Simulation summary

the reaction HCOOH* → COOH* + H* on Ru(0001) precovered with 11.8 O per nm², 1.02 nm² cell by harmonic transition-state theory on rev-vdW-DF2 (remark: this method missed its lab check on clean surfaces' barriers) => log10 of the forward rate constant in s⁻¹ at 200 °C 0.4, log10 of the forward rate constant in s⁻¹ at 300 °C 2.4, log10 of the forward rate constant in s⁻¹ at 400 °C 3.7, lg(k_rev/s⁻¹) at 300 °C, site-normalised, unit coverages 5.5, log10 of the unblocked reaction probability per gas-surface encounter at 300 °C (no blocking by the layer) -9.2